Simulation summary

We ran r²SCAN on a carbon dopant on a nitrogen site (site 6 of 6) in Ta<sub>3</sub>HfN<sub>6</sub> (space group P2<sub>1</sub>/m, monoclinic) (1/24 substitution) and found that its density of electronic states g(E) within roughly 0.4 eV on either side of the Fermi level is 0.148 states/eV per atom.
We ran r²SCAN on the (100) surface of ReCs<sub>3</sub>O<sub>4</sub> (space group I-42m, tetragonal) (16.8 Å thick) and found that its mean NN distance is 2.257 Å, its slab thickness between the outermost nuclei is 15.63 Å and its smallest interatomic separation is 1.801 Å.
We ran r²SCAN+D4 on Cl substituting for As in CdAs2 (space group I4122) (1 in 16) (remark: doubtful: it includes the strain energy of another functional's geometry) and found that its energy of substitution is 0.45 eV.
When the (110) surface of AlAgYLa (space group F-43m, cubic) (7.8 Å thick) is calculated with PET-OMAD-S (machine-learned potential) (remark: doubtful: the cell's symmetry or starting geometry may have kept it from a lower structure), the γ<sub>surf</sub> is 0.86 J m⁻².
When O substituting for N in OsCd2C6N6 (space group P-31m) (1 in 18) is calculated with mBEEF (remark: doubtful: it includes the strain energy of another functional's geometry), the energy of substitution is -0.23 eV.
When Hf<sub>4</sub>O (space group Pm-3m, cubic) is calculated with r²SCAN+D3(BJ)+SOC, the density of electronic states g(E) within roughly 0.4 eV on either side of the Fermi level is 0.672 states/eV per atom.
When the (100) surface of Pb3SSe2 (space group P21/m) (14.8 Å film) is calculated with HSEsol, the calculated direct gap E<sub>g</sub>,dir is 1.155 eV.
We ran SevenNet-0 (machine-learned potential) on a gold dopant on a copper site in Cu<sub>2</sub>ScMg (space group P4/mmm, tetragonal) (1/16 substitution) and found that its energy of substitution is -0.98 eV.
When a neutral silicon-on-gold antisite in Au<sub>2</sub>NpSi<sub>2</sub> (space group I4/mmm, tetragonal) (25-atom supercell, referenced to the pure elements) is calculated with PBEsol+D3(BJ)-ATM (remark: doubtful: it includes the strain energy of another functional's geometry), the formation energy is 0.82 eV.
When AlHf<sub>6</sub>As<sub>2</sub> (space group P-62m, hexagonal) is calculated with r²SCAN, the bulk modulus B<sub>0</sub> is 135 GPa.
We ran HSE on Ga substituting for Sn (site 2 of 2) in Sn2BiTaO6 (space group R3) (1 in 8) and found that its calculated largest gap near E<sub>F</sub> is 1.223 eV, its calculated energy gap between occupied and unoccupied states is 1.223 eV, its net spin magnetic moment per cell is 1 μB and its maximum local spin moment is 0.161 μB.
We ran GGA-PBEsol on the (100) surface of Sc2ZrIn (space group I-4m2) (4.3 Å film) and found that its work function Φ is 3.22 eV.
When a rhenium dopant on a palladium site in L12 Pd<sub>3</sub>Fe (space group Pm-3m, cubic) (1/24 substitution) is calculated with optPBE-vdW (remark: doubtful), the density of electronic states g(E) within roughly 0.4 eV on either side of the Fermi level is 1.056 states/eV per atom, the spin polarization ratio near the Fermi energy is -46.37 %, the net spin magnetic moment per cell is 29.89 μB and the maximum local spin moment is 3.163 μB.
We ran r²SCAN on the (100) surface of ScRuPtSn (space group I-4m2) (6.4 Å film) and found that its mean NN distance is 2.673 Å, its slab thickness between the outermost nuclei is 4.892 Å and its smallest interatomic separation is 2.561 Å.
We ran GGA-PBEsol on a (100)-cut slab of InAg<sub>3</sub>Ba (around 8 angstroms thick, outermost silver swapped out for copper) and found that its density of electronic states g(E) within roughly 0.2 eV on either side of the Fermi level is 0.525 states/eV per atom.
When the (11-20) surface of ScZrPSe (space group R3m) (9.2 Å film) is calculated with HSE, the calculated band gap is 0.00 eV.